Simulation summary

formula	space group	system	theory	remark	E_f [eV atom⁻¹]	lab value
CuCoCl3Br	P1	-	DFT-PBEsol	-	-0.54	-
MnCoNi4 intermetallic	Pmmm	-	DFT-r2SCAN	doubtful	-0.07	-
Ni3AlAg2Cu9	Cm	-	DFT-r2SCAN	doubtful	0.05	-
calcium lead sulfide (CaPb2S3)	P-3m1	-	RPA@r²SCAN	-	-1.29	-
Ge2H6Cl5SeTa	Cmc21	-	DFT (LDA)	doubtful: it includes the strain energy of another functional's geometry	-0.61	-
Mg3ZnSn2Si2O12	P1	-	LAK	doubtful: the cell isn't fully relaxed	-2.54	-
manganese selenide (MnSe2)	Cmmm	-	DFT-r2SCAN	doubtful: it includes the strain energy of another functional's geometry	-0.39	MnSe2 (Pa-3): formation enthalpy = -180.5 kJ/mol (298 K)
Sc3RuGa2Zn3 intermetallic	P-62m	-	DFT-PBEsol	-	-0.43	-
LaAuSb	P63/mmc	-	r²SCAN+SOC	doubtful: it includes the strain energy of another functional's geometry	-1.13	-
WRuNiSi3	R3m	-	RPA@r²SCAN	-	-0.07	-
As2O2Te	I4/mmm	-	DFT-r2SCAN	-	-0.31	-
In7AlSb8	Amm2	-	PET-MAD-S 1.6 (machine-learned potential)	-	-0.24	-
iridium lithium magnesium germanide (Ir8Li3MgGe4)	I4/mmm	-	PET-OMAD-S (machine-learned potential)	-	-0.24	-
KMgBiI6	P312	-	DFT (LDA)	doubtful: it includes the strain energy of another functional's geometry	-1.21	-
scandium gallium bromide (ScGaBr6)	Fm-3m	-	DFT-HSE06	-	-1.18	-
Ti4InC2O	P-6m2	-	DFT-HSE06	-	-1.34	-
Sn5S3SeTe	R3m	-	DFT-PBEsol	-	-0.41	-
Ca3Mn2CoRu3P6	F222	-	WC	doubtful: it includes the strain energy of another functional's geometry	-0.91	-
CdGeBi2	I-42d	-	DFT-r2SCAN	-	0.13	-
CaOF	C2/m	-	DFT-HSE06	-	-3.03	-
Ta2VWC3	Cm	-	DFT (LDA)	doubtful: it includes the strain energy of another functional's geometry	-0.53	-
Ba4Ge2N4Br2ICl	P1	-	SCAN	doubtful: it includes the strain energy of another functional's geometry	-1.28	-
MgAu2SiTe4	I-42m	-	DFT-r2SCAN	-	-0.26	-
calcium cobalt copper nitride (Ca2CoCuN2)	Pmmm	-	vdW-DF2	doubtful: it includes the strain energy of another functional's geometry	-0.75	-
bismuth aluminum oxide (BiAlO3)	R3m	-	RPA@r²SCAN	-	-2.32	-
inverse Heusler Fe2CoSi	-	-	DFT-r2SCAN	-	-0.32	-
Zr3Ru3Si2Ge	P-62m	P-62m order with 42% unlike pairs	DFT-r2SCAN	-	-0.96	-
Fe4As3PSe4	P1	P1 order with 40% unlike pairs	DFT-PBEsol	-	-0.44	-
SbCr2AlO6	R3	-	DFT-PBEsol	-	-1.92	-
OF2	Fm-3m	-	DFT (LDA)	doubtful: it includes the strain energy of another functional's geometry	1.06	-
Pt3SiGe4	Pm	-	DFT-HSE06	-	-0.33	-
vanadium nickel antimonide (VNiSb)	P63/mmc	-	DFT-r2SCAN	doubtful	-0.13	-